{"compound": "gamma-MgH2", "space_group": "Pbcn", "system": "started as Pca21", "method": "r²SCAN", "G_H [GPa]": 37.05, "VRH Young's modulus [GPa]": 89.77, "total energy with respect to the rutile-type structure [meV/atom]": 2.14, "ν (Hill average)": 0.212, "polycrystalline P-wave velocity [km/s]": 8.254}
{"compound": "ZrSc2N2", "space_group": "Immm, no. 71", "method": "PET-OMat-S (machine-learned potential)", "G_H [GPa]": 90.69, "VRH Young's modulus [GPa]": 225.2, "ν (Hill average)": 0.241, "polycrystalline P-wave velocity [km/s]": 7.411, "v_t (polycrystal) [km/s]": 4.326, "Debye characteristic temperature from elastic data [K]": 588.0}
{"compound": "K2Li2SrP2", "space_group": "R-3m", "method": "MACE-MPA-0 (machine-learned potential)", "G_H [GPa]": 9.25, "VRH Young's modulus [GPa]": 23.45, "elastic constant C11 [GPa]": 51.05, "elastic constant C12 [GPa]": 11.38, "elastic constant C13 [GPa]": 6.98, "elastic constant C33 [GPa]": 18.02}
{"compound": "CdMg3O4", "space_group": "Cmmm, no. 65", "method": "PET-OMat-S (machine-learned potential)", "G_H [GPa]": 84.41, "VRH Young's modulus [GPa]": 211.8, "ν (Hill average)": 0.255, "polycrystalline P-wave velocity [km/s]": 7.299, "v_t (polycrystal) [km/s]": 4.188, "Debye characteristic temperature from elastic data [K]": 627.5}
{"compound": "In5P3As2", "space_group": "Imm2, no. 44", "method": "GFN1-xTB (tight binding)", "G_H [GPa]": 20.68, "VRH Young's modulus [GPa]": 55.78, "ν (Hill average)": 0.348, "Vickers hardness (empirical model) [GPa]": 3.123, "polycrystalline P-wave velocity [km/s]": 4.215, "v_t (polycrystal) [km/s]": 2.033}
{"compound": "TiSiO4", "space_group": "I-4m2", "method": "PET-OMAD-S (machine-learned potential)", "G_H [GPa]": 24.22, "VRH Young's modulus [GPa]": 67.78, "Γ-point frequency of the computational cell's topmost phonon branch [1/cm]": 1127, "ν (Hill average)": 0.399, "polycrystalline P-wave velocity [km/s]": 8.760, "v_t (polycrystal) [km/s]": 3.585}
{"compound": "NiCo2Ti", "space_group": "P4/mmm, no. 123", "method": "EAM (force field)", "G_H [GPa]": 54.91, "VRH Young's modulus [GPa]": 146.4, "elastic constant C11 [GPa]": 181.5, "elastic constant C12 [GPa]": 128.2, "elastic constant C13 [GPa]": 128.3, "elastic constant C33 [GPa]": 185.1}
{"compound": "ZnAgYCa", "space_group": "F-43m, no. 216", "method": "PET-MAD-S 1.6 (machine-learned potential)", "G_H [GPa]": 29.70, "VRH Young's modulus [GPa]": 74.61, "elastic constant C11 [GPa]": 82.76, "elastic constant C12 [GPa]": 35.10, "elastic constant C44 [GPa]": 34.41, "ν (Hill average)": 0.256}
{"compound": "Mg2GeSiAs4", "space_group": "I-42m, no. 121", "method": "PET-MAD-S 1.6 (machine-learned potential)", "G_H [GPa]": 29.16, "VRH Young's modulus [GPa]": 74.83, "elastic constant C11 [GPa]": 77.41, "elastic constant C12 [GPa]": 49.59, "elastic constant C13 [GPa]": 40.29, "elastic constant C33 [GPa]": 103.6}
{"compound": "Ga2ZnCuLa", "space_group": "I-4m2, no. 119", "method": "MACE-MPA-0 (machine-learned potential)", "G_H [GPa]": 36.99, "VRH Young's modulus [GPa]": 94.35, "elastic constant C11 [GPa]": 133.4, "elastic constant C12 [GPa]": 26.14, "elastic constant C13 [GPa]": 54.72, "elastic constant C33 [GPa]": 92.85}
{"compound": "Ag2Ba2S3O", "space_group": "Fmmm, no. 69", "method": "MACE-MPA-0 (machine-learned potential)", "G_H [GPa]": 23.94, "VRH Young's modulus [GPa]": 62.62, "Γ-point frequency of the computational cell's topmost phonon branch [1/cm]": 345.2, "ν (Hill average)": 0.308, "polycrystalline P-wave velocity [km/s]": 4.086, "v_t (polycrystal) [km/s]": 2.152}
{"compound": "CuNiSc", "space_group": "Cmcm, no. 63", "method": "PET-OMat-S (machine-learned potential)", "G_H [GPa]": 44.18, "VRH Young's modulus [GPa]": 117.2, "ν (Hill average)": 0.327, "polycrystalline P-wave velocity [km/s]": 5.228, "v_t (polycrystal) [km/s]": 2.654, "Debye characteristic temperature from elastic data [K]": 361.1}
{"compound": "Al3PtTa2", "space_group": "P6_3/mmc, no. 194", "method": "SevenNet-l3i5 (machine-learned potential)", "G_H [GPa]": 52.56, "VRH Young's modulus [GPa]": 144.2, "elastic constant C11 [GPa]": 249.6, "elastic constant C12 [GPa]": 145.0, "elastic constant C13 [GPa]": 148.4, "elastic constant C33 [GPa]": 306.9}
{"compound": "Zr4B2SbS", "space_group": "P-6m2, no. 187", "method": "SevenNet-0 (machine-learned potential)", "G_H [GPa]": 46.36, "VRH Young's modulus [GPa]": 123.8, "elastic constant C11 [GPa]": 178.0, "elastic constant C12 [GPa]": 97.64, "elastic constant C13 [GPa]": 98.72, "elastic constant C33 [GPa]": 180.1}
{"compound": "Mg2SiGeBi4", "space_group": "I-4, no. 82", "method": "PET-OMat-S (machine-learned potential)", "G_H [GPa]": 9.62, "VRH Young's modulus [GPa]": 26.24, "elastic constant C11 [GPa]": 38.67, "elastic constant C12 [GPa]": 28.16, "elastic constant C13 [GPa]": 29.24, "elastic constant C33 [GPa]": 39.64}
{"compound": "NiV3Ti2", "space_group": "R-3m, no. 166", "method": "PET-OMat-S (machine-learned potential)", "G_H [GPa]": 52.14, "VRH Young's modulus [GPa]": 140.1, "elastic constant C11 [GPa]": 205.4, "elastic constant C12 [GPa]": 109.7, "elastic constant C13 [GPa]": 121.6, "elastic constant C33 [GPa]": 227.3}